{"formula": "wurtzite GaN", "case": "complex of a vacant gallium site and a beryllium dopant on a gallium site, charge -1, spin 3/2, about C1 symmetry, nucleus: Be with 4 N at 1.76 to 1.82 Å, part of the defect, 1.76 Å from the atom with the most spin", "xc": "hybrid DFT (HSE06)", "⁹Be isotropic hyperfine interaction constant a [MHz]": 1.47, "axial hyperfine constant (A∥ − a_iso)/2 of the ⁹Be nucleus [MHz]": -0.39, "quadrupole interaction constant eQV_zz/h for ⁹Be [MHz]": -0.14, "spin-up minus spin-down electron count in the atom's Voronoi cell [electrons]": -0.004, "N_s↑ − N_s↓ in the atom's PAW sphere [electrons]": -0.003, "p-projected spin magnetization within the atom's PAW sphere [electrons]": -0.007}
{"formula": "reaction Ir(acac)(CO)2* + O* → Ir(acac)(CO)* + CO2* on Ir(111) precovered with 7.4 O per nm²", "case": "1.61 nm² cell, acac: acetylacetonate", "xc": "harmonic transition-state theory on RPBE//rev-vdW-DF2", "remark": "the barrier may be too low, as DFT didn't follow the whole path; may be too fast, as any rise to the separated fragments isn't counted", "log10 of the forward rate constant in s⁻¹ at 200 °C, per site at unit coverages": -1.8, "log10 of the forward rate constant in s⁻¹ at 300 °C, per site at unit coverages": 1.1, "log10 of the forward rate constant in s⁻¹ at 400 °C, per site at unit coverages": 3.1}
{"formula": "As on Ga's site near the interface of HfO2 on GaAs(110)", "case": "4.9 Å into the GaAs from interface 2, the lower (110) face of GaAs against HfO2, at a site bonded to 4 As", "xc": "hybrid DFT (HSE06)", "remark": "one site in one model", "total spin magnetisation in charge state +1 [μB]": 1, "nearest-neighbor distance of the As atom, to As, charge state +1 [Å]": 2.506, "q_IAO(As), charge state +1 [e]": 0.22, "peak single-atom spin from Hirshfeld population analysis, on As, in the +1 charge state [μB]": 0.25}
{"formula": "GaF3 (amorphous)", "case": "reaction Ga* + 3 F* + 3 Zn(C2H5)2(g) → Ga vacancy + Ga(C2H5)3(g) + 3 ZnF(C2H5)(g) at a top Ga atom (originally bonded to 5 F), cell area 1.39 nm²", "xc": "r2SCAN+rVV10", "remark": "this method missed its lab check on which materials etch; one site of one small amorphous model", "overall reaction energy per removed atom [eV]": 2.35}